Simulation summary

Si(100)-(2×1):H with H–Si–Si–H dimers, C atom (in C6H10; bonded to 3 H and C; one of 2 alike) of reacted 3-hexyne (inserted into a surface Si-Si bond), surface coverage 0.85 nm⁻²
functional: r2SCAN+rVV10
remark: other products may be lower
bond length C-H: 1.09 Å
bond length C-C: 1.53 Å
height above the adsorbate-free surface's top heavy atom: 3.3 Å

bare NiAl(110), C atom (in C2H6In; bonded to 3 H and In; one of 2 alike) of reacted InMe3 (split into C2H6In (on Al and Ni) and CH3 (on Al and Ni)), coverage 1.08 per nm²
functional: r2SCAN+rVV10
remark: other products may be lower
bond length C-H: 1.09 Å
bond length C-In: 2.19 Å
height above the adsorbate-free surface's top heavy atom: 3.4 Å

α-cristobalite SiO2(101) with 4.9 Q³ silanols/nm², C atom (in C4H10Al; bonded to 3 H and C; 1.5 Å above the adsorbate-free surface's top heavy atom) of the adsorbed product of the step O-H* + AlEt3 → O-AlEt2* + C2H6, surface coverage 0.61 nm⁻²
functional: r2SCAN+rVV10
remark: the product may have lower forms
bond length C-H: 1.09 Å
bond length C-C: 1.54 Å

a-Al2O3 (7.2 OH/nm²), C atom (in C2H4O; bonded to H, O and C, and to O of the surface) of reacted MeCHO (bonded to the surface, from which H2O came loose), surface coverage 0.90 nm⁻²
functional: r2SCAN+rVV10
remark: one small patch, and a learned potential made the glass; the surface is metastable, as it has a lower form; other products may be lower
bond length C-H: 1.10 Å
bond length C-O: 1.45 Å
bond length C-C: 1.51 Å
bond length C-O (to the surface): 1.38 Å
height above the adsorbate-free surface's top heavy atom: -0.9 Å

clean AlN(10-10), C atom (bonded to 3 H and Si; one of 3 alike) of intact adsorbed SiMe3Cl, surface coverage 1.08 nm⁻²
functional: r2SCAN+rVV10
remark: at best metastable, as a reacted form is lower
bond length C-H: 1.09 Å
bond length C-Si: 1.85 Å
height above the adsorbate-free surface's top heavy atom: 3.2 Å

β-Si3N4(0001) (6.0 NH2/nm², 6.0 NH/nm²), C atom (bonded to H, O and 2 C; one of 4 alike) of intact adsorbed Ti(OiPr)4, surface coverage 0.67 nm⁻²
functional: r2SCAN+rVV10
bond length C-H: 1.10 Å
bond length C-O: 1.42 Å
bond length C-C: 1.52 Å
height above the adsorbate-free surface's top heavy atom: 3.3 Å

Ru(0001)-p(2×2)-O (θ = 1/4, hcp sites), C atom (bonded to 2 H, C and Ga; one of 3 alike) of intact adsorbed GaEt3, surface coverage 0.99 nm⁻²
functional: r2SCAN+rVV10
remark: at best metastable, as a reacted form is lower
bond length C-H: 1.10 Å
bond length C-C: 1.52 Å
bond length C-Ga: 2.00 Å
height above the adsorbate-free surface's top heavy atom: 2.3 Å

Mo(110) (clean surface), C atom (bonded to H and 2 C, and to Mo of the surface; one of 4 alike) of intact adsorbed MgCp2, surface coverage 0.89 nm⁻²
functional: r2SCAN+rVV10
remark: partly dissociated, with a bond stretched by over 18%
bond length C-H: 1.09 Å
shortest bond length C-C: 1.43 Å
longest bond length C-C: 1.48 Å
bond length C-Mo (to the surface): 2.31 Å
height above the adsorbate-free surface's top heavy atom: 2.4 Å

HfO2(-111) (monoclinic, hydroxylated, 2.3 terminal OH nm⁻² + 2.3 bridging OH nm⁻²), C atom (in C10H24MoN3; bonded to 3 H and C; 2.3 Å above the adsorbate-free surface's top heavy atom; one of 3 alike) of the adsorbed product of the step O-H* + Mo(NtBu)2(NMe2)2 → O-Mo(NtBu)2(NMe2)* + HNMe2, surface coverage 0.76 nm⁻²
functional: r2SCAN+rVV10
remark: the product may have lower forms
bond length C-H: 1.09 Å
bond length C-C: 1.53 Å

a-InGaZnO4 (6.9 OH/nm²), C atom (bonded to 2 H, C and Al; one of 3 alike) of intact adsorbed AlEt3, surface coverage 0.86 nm⁻²
functional: r2SCAN+rVV10
remark: one small patch, and a learned potential made the glass; the surface is metastable, as it has a lower form; at best metastable, as a reacted form is lower
bond length C-H: 1.10 Å
bond length C-C: 1.54 Å
bond length C-Al: 1.99 Å
height above the adsorbate-free surface's top heavy atom: 1.5 Å